DFT results

## SiH2Cl2 adsorbed on graphite(0001), coverage 0.77 per nm², intact
r²SCAN+rVV10 results
shortest nonbonded distance from adsorbate Cl to surface C: 3.54 Å
largest change in Si-Cl bond length on adsorption: 0.002 Å
largest change in Si-H bond length on adsorption: 0.001 Å